Simulation summary

ordered Hf0.5Zr0.5O2 [Pc, no. 7], vacancy–C complex (V_O–C_O), polar orthorhombic phase, Hf and Zr in alternate (001) planes, charge +1, spin 1/2, on the O site with 2 Hf and 2 Zr at a mean 2.19 Å and the O site with 2 Hf and 2 Zr at a mean 2.19 Å, about C1 symmetry, nucleus: Hf with 7 O at 2.03 to 2.26 Å, 4.45 Å from the atom with the most spin
functional: PBEsol on HSE06 geometries
remark: this charge is never the stable one; the isotropic part lacks core polarization
isotropic ¹⁷⁷Hf hyperfine coupling a: 19.5 MHz
axial ¹⁷⁷Hf hyperfine coupling b (A∥ = a + 2b): 1.76 MHz

monoclinic HfO2, Fe interstitial (Fe_i), charge +1, spin 3/2, about Ci symmetry, nucleus: Hf with 7 O at 2.04 to 2.24 Å, 3.8 Å from the atom with the most spin, mean of 2 alike
functional: HSE06
remark: hardly checked against measurements for such a metal; the isotropic part lacks core polarization
isotropic ¹⁷⁷Hf hyperfine coupling a: 1.77 MHz
axial ¹⁷⁷Hf hyperfine coupling b (A∥ = a + 2b): 0.19 MHz